{"compound": "GaAs (gallium arsenide)", "system": "oxygen–boron defect pair (O_As–B_Ga), q = +1, point group Cs", "method": "r2SCAN meta-GGA", "remark": "the structure may be metastable in r2SCAN", "B–O bond length at the defect (64-site supercell, single k-point) [Å]": 1.311, "net spin magnetic moment [Bohr magnetons]": 0}